Calculated properties

## Ru (P6<sub>3</sub>/mmc), C<sub>i</sub> migration, at the highest saddle for diffusion in three dimensions, C next to 4 Ru
DFT-r2SCAN results
vibrational quantum of C for the lower of two modes orthogonal to the reaction coordinate (rigid host): 98 meV
upper local-mode energy ħω_⊥ of carbon transverse to the path (frozen host): 106 meV

## TiAl (P4/mmm), C interstitial, most stable site, C next to 2 Al and 4 Ti
DFT-r2SCAN results
remark: run without spin, though r2SCAN would give the crystal moments
C LVM energy (lowest of 3 modes, fixed host): 75 meV
second-lowest of the three local vibrational mode energies of C (host atoms fixed): 78 meV
highest of the three localised-mode energies of carbon (frozen host): 78 meV